DFT results

Crystal; Symmetry; Functional; Remark; Formation energy from the elements [eV/atom]
monoclinic C4Te6; P2_1/c; DFT (PBEsol); doubtful: it includes the strain energy of another functional's geometry; 0.94
trigonal TaMo3S7Te; P3m1; HSE06+D3(BJ); doubtful: it includes the strain energy of another functional's geometry; -0.97
hexagonal MnNi6Ga; P-6m2; r2SCAN+rVV10; -; -0.21
monoclinic Ba2CaMoO6; C2/m; DFT (PBEsol); -; -2.76
Co4IrNiAl6; P4mm; r2SCAN+rVV10; doubtful; -0.64
Na4Ba2SrCaBi4; C2/m; SevenNet-0 (machine-learned potential); -; -0.72
tetragonal TaZnGa2; P4/mmm; RPA@r2SCAN; -; -0.10
Pd2NiSn4; R-3m; HSE06 hybrid DFT; doubtful: it includes the strain energy of another functional's geometry; -0.42